Computed values

With HSE06 hybrid DFT, we obtain for Al$_2$Zr$_2$Si$_2$C$_5$ (R$\bar{3}$m) an elastic constant C33 of 320.7 GPa, an elastic constant C44 of 162.4 GPa and a Poisson's ratio (Hill average) of 0.209.